Computed values

r²SCAN run on interstitial O in a-InGaZnO₄ cooled at a rate of 270 K ps⁻¹, at a site where it rests at charge 0 as a peroxide ion, with O bonded to Ga at 1.98 Å, Ga at 2.12 Å, and O bonded to In at 2.09 Å, In at 2.22 Å (remark: a learned potential made the glass; not checked against measurements, and a related check on crystals missed; a single hole may be bound too weakly; one site in one model; a lower form of another sort isn't counted; the holes would rather be in the valence band) finished: effective correlation energy U_eff = -0.58 eV
HISS run on C dangling bond (backed by three Si) near the interface of nitrided SiO2 on 4H-SiC(11-20), 0.8 Å into the 4H-SiC from interface 2 (remark: one site in one model; the same calculation in HSE06 failed its lab check) finished: effective U for charge state 0 = 2.49 eV